DFT results

HSE06+D3(BJ) gives InSb3STe2Se3 (Cm) (remark: doubtful: it includes the strain energy of another functional's geometry) a ΔE_mix vs. Cm InSb3STe5 and Cm InSb3SSe5 of -1.070 meV/atom.